Computed values

compound; symmetry; system; functional; calculated bandgap energy [eV]; measured
beta-Cr2N; P-31m; (10-10) surface, 16.3 Å film; hybrid DFT (HSE06); 0.00; bulk Cr2N (P-31m): band gap = 0 eV (metallic, no gap)
LaCuS₂(100) surface; No. 62; slab thickness = 14.3 Å; DFT (PBEsol); 1.60; -
Pb₃S₂I₂(001) surface; No. 12; slab thickness = 16.2 Å; hybrid DFT (HSE06); 2.24; -
InAlO₃; -; slab model of the (100) surface, thickness t ≈ 10 Å (ordered-cell indices), S substitution at the outermost O sites; DFT (LDA); 1.64; -
PdCu₂Al(110) surface; No. 216; slab thickness = 8.3 Å; vdW-DF-cx; 0.00; -
Nb₂Mo₂O₁₁; No. 166; -; MS2; 2.50; -
FrCdP(100) surface; No. 129; slab thickness = 9.0 Å; N12-SX; 0.84; -
PdS(101) surface; No. 131; slab thickness = 9.1 Å; hybrid DFT (HSE06); 1.26; bulk PdS (P42/m): band gap = 1.6 eV